First-principles data

Formula, Symmetry, System, lab value, Theory, Remark, Result
hexagonal HfLiGa, "P-6m2, #187", "(11-20) surface, 4.4 Å film", -, DFT (PBEsol), -, DOS within ~0.2 eV of E_F 1.155 states/eV per atom
zincblende indium phosphide, "F-43m, #216", "(110) surface, 6.2 Å film", bulk InP (F-43m): band gap = 1.35 eV (300 K), HSE06@PBE, -, calculated energy band gap 1.14 eV
rhombohedral GaAl3PAs3, "R3m, #160", "(11-20) surface, 8.0 Å film", -, DFT (PBE), -, mean distance to the closest neighbouring atom 2.420 angstrom; slab thickness between the outermost nuclei 6.610 angstrom; minimum nearest-neighbour distance 2.342 angstrom
orthorhombic HfW2GeO8, "Immm, #71", -, -, DFT (PBE), -, DOS within ~0.4 eV of E_F 0.300 states/eV per atom
VSi2, -, "(0001) film, about 8 Å thick, with Ta for the outermost V", -, DFT (PBEsol), -, calculated energy band gap 0.00 eV
rhombohedral CuFeMn2O6, "R3, #146", "neutral copper vacancy, 40-atom cell", -, DFT (PBEsol), -, total magnetization of the cell 3 μB; largest local magnetic moment (spin contribution) 3.366 μB
orthorhombic Ge3SiO8, "Cmmm, #65", "arsenic-for-oxygen substitution (site 3 of 3), 1 in 16", -, r2SCAN meta-GGA, -, substitution energy 8.56 eV
monoclinic SnSi7, "Cm, #8", "gallium-for-silicon substitution (site 1 of 7), 14.3% Ga", -, DFT (PBEsol), -, unit-cell edge length a 13.24 angstrom; lattice parameter b 3.860 angstrom; c-axis length 6.989 angstrom
orthorhombic Pt4GeSi, "Cmmm, #65", -, -, DFT (PBE), -, DOS within ~0.4 eV of E_F 0.277 states/eV per atom
trigonal magnesium alanate, "P-3m1, #164", "freestanding sheet, 3 layers", -, DFT-LDA, -, E_vac − E_VBM 7.53 eV
FeB-type hafnium monosilicide, -, -, -, DFT (PBE), -, DOS within ~0.2 eV of E_F 0.232 states/eV per atom
rhombohedral antimony, -, -, -, r²SCAN+rVV10, doubtful, DOS within ~0.4 eV of E_F 0.142 states/eV per atom
tetragonal AlGaSb2, "P-4m2, #115", -, -, PBE+D3(BJ), -, shear modulus (VRH average) 29.93 GPa; Hill Young's modulus E_H 75.53 GPa; GaSb–AlSb mixing energy (F-43m endmembers as reference) 3.371 meV atom⁻¹; Poisson's ratio (Hill) 0.262; v_L (polycrystal) 4.363 km/s; aggregate shear-wave velocity V_S 2.478 km/s
cubic VMn, "Pm-3m, #221", -, -, DFT (PBEsol), -, DOS within ~0.2 eV of E_F 0.348 states/eV per atom; Fermi velocity averaged over the Fermi surface 5.313 10⁵ m/s
orthorhombic Na5LiC6, "Imm2, #44", "(010) surface, 6.1 Å film", -, HSE06@PBE, -, electron affinity (EA) 0.99 eV
orthorhombic SnGeSi4, "Imm2, #44", -, -, HSE06@PBE, -, calculated smallest direct gap 0.839 eV
W3TaMo2B2P2, Pm, -, -, DFT (PBE), -, calculated energy band gap 0.00 eV
rhombohedral Y3Sc4N7, "R3m, #160", -, -, DFT (PBEsol), -, formation energy -1.92 eV/atom
InGaAlN3, P3m1, "(11-20) surface, 4.9 Å film", -, DFT-LDA, doubtful: it includes the strain energy of another functional's geometry, surface energy γ 1.88 J m⁻²
Hf2TiC3, P-3m1, "neutral Ti vacancy, 24-atom cell", -, DFT (PBE), -, DOS within ~0.4 eV of E_F 0.291 states/eV per atom
ScInN2, Pmmn, -, -, DFT (PBE), -, calculated energy band gap 1.81 eV
tetragonal Ga3AsSb2, "I-4m2, #119", "(100) surface, 8.5 Å film", -, SCAN, doubtful: it includes the strain energy of another functional's geometry, surface energy γ 0.60 J m⁻²
η2-AlCu, -, "(100) surface, 10.9 Å film", -, MACE-MPA-0 (machine-learned potential), -, surface energy γ 1.42 J m⁻²
rocksalt germanium telluride, -, "(100) surface, 18.0 Å film", -, r2SCAN meta-GGA, "doubtful: the cells may differ in a second way, such as a distortion that only some of them made, so their differences needn't come from the stated change", E_vac − E_VBM 4.26 eV